DFT results

Task: estimate the harmonic transition-state theory on rev-vdW-DF2 result for the dissociation of adsorbed RhCl(CO)2 to adsorbed RhCl(CO) and CO on the Rh(111) surface with NH preadsorbed at a coverage of 6.0 nm⁻² (cell cross-section 1.01 nm^2) (remark: this method missed its lab check on clean surfaces' barriers; the layer rearranges into a higher form than its reference, and a lower one may exist; may be too fast, as any rise to the separated fragments isn't counted).
Answer: log10 of the forward rate constant in s⁻¹ at 200 °C 8.7, log10 of the forward rate constant in s⁻¹ at 300 °C 9.4, log10 of the forward rate constant in s⁻¹ at 400 °C 10.0 and log10 of the probability of reaction per impinging gas molecule at 300 °C, provided the layer does not block it 0.0

Task: estimate the RPBE result for η2-AlCu (C2/m) (remark: not checked against measurements).
Answer: xx component of the squared Drude plasma energy, along a 35.5 eV², yy component of the squared Drude plasma energy, along b 49.9 eV² and (ħω_p,zz)² 46.1 eV²

Q: What does r2SCAN-D4//PBE0-D3(BJ) give for the gas-phase reaction ReCp(CO)2(CNMe) → ReCp(CO)(CNMe) + CO (CNMe: methyl isocyanide) (remark: not checked against measurements; a ground state's spin is unsure)?
A: The bond dissociation enthalpy at 298 K is 315.2 kJ mol⁻¹.

Q: What does ωB97X-D3(BJ) give for the gas-phase oxidative addition Ni(CO)3 + SiH4 → NiH(SiH3)(CO)3?
A: The first reactant's Hirshfeld charge on nickel is -0.04 e, the internuclear distance of the reacting Si–H bond in the second reactant is 1.48 Å, the Mayer bond order in reactant 2 of the Si–H bond involved in the reaction is 0.96 and the q_Hirshfeld(Si) in reactant 2 is 0.29 e.

Q: What does scalar-relativistic MP2 give for an isolated pair of neutral He and Te atoms (lowest electronic state found, relative to the separate atoms) (remark: not checked against measurements)?
A: The pair potential V(r) at r = 0.8 Å is 57.48 eV, the pair potential V(r) at r = 0.9 Å is 35.66 eV, the pair potential V(r) at r = 1 Å is 22.23 eV, the pair potential V(r) at r = 1.1 Å is 14.01 eV, the pair potential V(r) at r = 1.2 Å is 8.999 eV and the pair potential V(r) at r = 1.3 Å is 5.957 eV.

Task: estimate the DD-PBE0 result for self-trapped holes (peroxide, charge state +2) in amorphous In-Zn-O (In:Zn = 1:3) (on atoms within a few Å of an O site at the top of the valence band, originally bonded to Zn at 1.91 Å, Zn at 2.06 Å, Zn at 2.08 Å, In at 2.15 Å, Fermi level at the conduction band minimum, against the perfect film) (remark: a learned potential made the glass; not checked against measurements, and a related check on crystals missed; one site in one model).
Answer: defect formation energy, q = +2 3.55 eV

Q: What does r2SCAN on r2SCAN+rVV10 geometries give for a C atom (in C9H24HfN3; bonded to 3 H and N; C-N 1.48 Å; one of 2 alike) of the adsorbed product of the step Hf(NEtMe)4 → Hf(NEtMe)3* + NEtMe* on clean monoclinic HfO2(-111) surface (adsorbed at a surface density of 0.76 × 10¹⁴ per cm²) (remark: the product may have lower forms)?
A: The Bader charge on C in the ground state is 0.26 e, the Bader charge on C in the core-hole state, including the charge of the hole is -0.81 e, the extra electrons in the adsorbate's Bader volumes with the core hole relative to the ground state (overestimate of charge transfer) is 0.18 and the initial-state C 1s CLS range over like atoms (max − min) is 0.18 eV.

Task: estimate the PBEsol ΔSCF on r2SCAN+rVV10 geometries result for a surface Co atom (bonded to 9 Co, and to O of the adsorbate; 0.2 Å above the adsorbate-free surface's top heavy atom) beside intact adsorbed MeOH on bare Co(0001) (coverage 1.19 per nm²) (remark: about the mean of a spin-split line).
Answer: Co 2p3/2 chemical shift referenced to the substrate's own Co 2p3/2 line -0.13 eV

Q: What does r2SCAN+rVV10 give for tetragonal (P42/nmc) Hf0.5Zr0.5O2 with Lu on 6.25% of the cation sites and compensating vacancies on 1.56% of the O sites (clamped to the polar phase's (111) plane at -2% biaxial strain, in its own lowest orientation, one quasi-random Hf15Zr15Lu2O63 cell) (remark: the tetragonal cell is distorted, and is tetragonal only on average)?
A: The O effective coordination number is 3.4 and the average bond length of O is 2.146 Å.

Q: What does ωB97X-D3(BJ) give for gaseous Sn(CH2Ph)Cl3 (name: (benzyl)trichlorotin)?
A: The ZPE correction is 3.362 eV.

Task: estimate the rev-vdW-DF2//r2SCAN+rVV10 result for the reaction OH* + BuSH → SBu* + H2O (BuSH = butanethiol) on hydroxylated α-cristobalite SiO2(101) (4.9 single silanols/nm²) (simulation cell cross-section 1.63 nm²) (remark: r2SCAN+rVV10 missed its lab check on barriers).
Answer: activation energy Ea referenced to the adsorbed state 1.48 eV and transition-state level, with the zero of energy at the separated reactants 0.83 eV

Q: What does transition-state theory on rev-vdW-DF2//r2SCAN+rVV10 give for the reaction Mo(MeCp)(CO)2(NO) → Mo(MeCp)(CO)(NO)* + CO (Mo(MeCp)(CO)2(NO) = dicarbonyl(methylcyclopentadienyl)(nitrosyl)molybdenum) on AlN(0001) slab in which three of every four top aluminum atoms carry NH2 and the fourth carries NH3 (supercell area 1.00 nm², p_gas = 10 Pa) (remark: this method missed its lab check on sticking probabilities; the polar slab has an unscreened field)?
A: The Arrhenius Ea of the reaction from the adsorbed state at 250 °C is 1.71 eV, the log10 of the rate constant from the adsorbed state in s⁻¹ at 250 °C is -3.7, the log10(k_rev/s⁻¹) at 250 °C is 6.5 and the log10 of the reactive sticking probability at 250 °C is -16.8.

Q: What does LDA on r2SCAN+rVV10 geometries give for tetragonal (P4mm) PbTiO3(001) sandwiched between short-circuited Pt(001) electrodes (17 cation planes thick, ending in PbO, fcc Pt strained to fit the film, abrupt single-domain model, with La in place of all the outermost cations at its top interface, at the bottom electrode) (remark: the same calculation in r2SCAN+rVV10 missed its lab check; carriers spilled into the film in r2SCAN+rVV10, so barriers and fields reflect a pinned band edge, not the interface; a band edge is near the Fermi level in r2SCAN+rVV10, so carriers may spill into the film; includes any change in the interface's bonding)?
A: The ferroelectric modulation of the electron barrier height (polarisation away from minus towards the electrode) is 0.19 eV.

Task: estimate the LDA result for Ba-substituted perovskite SrTiO3 (3 Ba on Sr sites per 4 formula units) (lowest arrangement found, (001) film at 0% biaxial strain, space group Pm, pseudocubic axes a ≤ b) (remark: not checked against measurements; for one orientation of the dopants; omits the quantum motion that keeps real SrTiO3 non-polar; includes local shifts around the defects).
Answer: mean polar displacement Δ_Ti along a 0.064 Å, mean polar off-centring of titanium along the b axis 0.064 Å and mean polar off-centring of titanium along the c axis 0.060 Å

Q: What does collision-limit rate theory on ωB97M-V//ωB97X-D3(BJ) give for the gas-phase ligand exchange Rh(CH2CHCH2)(CO)2 + Zn(C2H5)2 → Rh(C2H5)(CO)2 + Zn(CH2CHCH2)(C2H5) (remark: not checked against measurements; no saddle was found, and the real rate may be far lower; one step's saddle wasn't found in DFT)?
A: The upper limit to log10 of the reaction efficiency k/k_coll at 100 °C (high-pressure limit) is -12.4, the upper limit to log10 of the reaction efficiency k/k_coll at 200 °C (high-pressure limit) is -9.7, the upper limit to log10 of the reaction efficiency k/k_coll at 300 °C (high-pressure limit) is -7.9 and the upper limit to log10 of the reaction efficiency k/k_coll at 400 °C (high-pressure limit) is -6.6.

Q: What does HSE06-D3(BJ)//r2SCAN+rVV10 give for HfCl4 adsorbed on a full inhibitor layer of acetylacetone (enol) (bound by Hacac + OH* → C5H7O2* + H2O; 3.1 per nm²) on a-Ta2O5 with a surface OH coverage of 4.7 per nm² (simulation cell cross-section 1.27 nm²) (remark: not checked against measurements; one patch of a glass that a learned potential made; the slab has a lower form)?
A: The adsorption energy of the intact molecule, negative when bound is -1.87 eV.